DFT results

Q: What does r²SCAN molecular dynamics give for one impact of a neutral 50 eV Ar atom on Si(100)-(2×1), with one Br on each dimer atom (incident along the normal, aimed at a point 0.1 Å from the highest atom, which is Br, on a line that passes 0.10 Å from Br 2.1 Å above the top and 0.70 Å from Si at the top, slab at 0 K, depths below the host's highest atom, negative above it) (remark: one trajectory, not a mean)?
A: The projectile's kinetic energy 0.8 fs into the simulation is 50.01 eV, the projectile's kinetic energy 5 fs into the simulation is 49.98 eV, the projectile's kinetic energy 9.2 fs into the simulation is 49.33 eV, the projectile's kinetic energy 13.5 fs into the simulation is 44.30 eV, the projectile's kinetic energy 19.5 fs into the simulation is 6.62 eV and the projectile's kinetic energy 33.1 fs into the simulation is 8.13 eV.

Q: What does r²SCAN molecular dynamics give for one impact of a neutral 14.3 eV Xe atom on clean Pt(111) surface (polar angle of incidence 45°, impact parameters of 1.09 Å and 1.00 Å with respect to two first-layer Pt atoms, surface temperature 0 K, depth counted downward from the top host atom) (remark: one trajectory, not a mean)?
A: The projectile's kinetic energy 87.7 fs into the simulation is 6.08 eV, the projectile's kinetic energy 96.1 fs into the simulation is 5.76 eV, the projectile's kinetic energy 137.8 fs into the simulation is 7.11 eV, the projectile's kinetic energy 177.6 fs into the simulation is 7.36 eV, the projectile's kinetic energy 236.9 fs into the simulation is 7.34 eV and the projectile's kinetic energy 276.5 fs into the simulation is 7.29 eV.

Task: estimate the r²SCAN molecular dynamics result for one impact of a neutral 14 eV Ar atom on (0001) graphite surface (polar angle of incidence 45°, impact parameters of 1.90 Å and 0.92 Å with respect to two first-layer C atoms, surface temperature 0 K, depth counted downward from the top host atom) (remark: one trajectory, not a mean).
Answer: projectile's kinetic energy 58.6 fs into the simulation 5.84 eV, projectile's kinetic energy 70.8 fs into the simulation 5.98 eV, projectile's kinetic energy 82.8 fs into the simulation 6.09 eV, projectile's kinetic energy 94.8 fs into the simulation 6.11 eV and projectile's kinetic energy 106.8 fs into the simulation 6.12 eV

Q: What does r²SCAN molecular dynamics give for one impact of a neutral 15 eV He atom on clean W(100) surface (incidence ⊥ surface, top-layer W 1.63 Å off the incident axis, another W 1.06 Å off it at depth 1.5 Å, slab T = 0 K, depth from the top host atom (+ below, − above)) (remark: one trajectory, not a mean)?
A: The projectile's kinetic energy 16.3 fs into the simulation is 5.88 eV, the projectile's kinetic energy 20 fs into the simulation is 7.29 eV, the projectile's kinetic energy 23.6 fs into the simulation is 1.40 eV, the projectile's kinetic energy 32.7 fs into the simulation is 3.08 eV, the projectile's kinetic energy 69 fs into the simulation is 1.65 eV and the projectile's kinetic energy 100.7 fs into the simulation is 3.73 eV.

Task: estimate the r²SCAN molecular dynamics result for one impact of a neutral 5 eV H atom on a-SiO2 surface at a free OH coverage of 1.4 per nm² (incidence: normal, impact parameters: 0.34 Å (O, 0.6 Å deep) and 1.46 Å (Si, 1.2 Å deep), slab temperature: 0 K, depth origin: topmost host atom, positive downward) (remark: one trajectory, not a mean; a learned potential made the glass).
Answer: projectile's kinetic energy 0.3 fs into the simulation 5.02 eV, projectile's kinetic energy 2.3 fs into the simulation 4.96 eV, projectile's kinetic energy 4.4 fs into the simulation 4.50 eV, projectile's kinetic energy 6.7 fs into the simulation 3.32 eV, projectile's kinetic energy 8.2 fs into the simulation 1.04 eV and projectile's kinetic energy 9.9 fs into the simulation 2.82 eV

Q: What does r²SCAN molecular dynamics give for one impact of a neutral 50 eV Ar atom on bare monoclinic HfO2(-111) slab (incident along the normal, aimed at a point 0.1 Å from the highest atom, which is O, on a line that passes 0.10 Å from O at the top and 1.82 Å from Hf 0.9 Å below the top, slab at 0 K, depths below the host's highest atom, negative above it) (remark: one trajectory, not a mean)?
A: The projectile's kinetic energy 0.8 fs into the simulation is 50.00 eV, the projectile's kinetic energy 5 fs into the simulation is 49.84 eV, the projectile's kinetic energy 9.2 fs into the simulation is 48.04 eV, the projectile's kinetic energy 13.6 fs into the simulation is 37.33 eV, the projectile's kinetic energy 19.2 fs into the simulation is 17.44 eV and the projectile's kinetic energy 20.4 fs into the simulation is 14.00 eV.

Q: What does r²SCAN molecular dynamics give for one impact of a neutral 25 eV Ar atom on bare Si0.5Ge0.5(100), with buckled dimers (p(2×2)) (incident along the normal, aimed at a point 0.1 Å from the highest atom, which is Ge, on a line that passes 0.09 Å from Ge at the top and 1.84 Å from Ge 1.7 Å below the top, slab at 0 K, depths below the host's highest atom, negative above it) (remark: one trajectory, not a mean)?
A: The projectile's kinetic energy 54.6 fs into the simulation is 1.84 eV.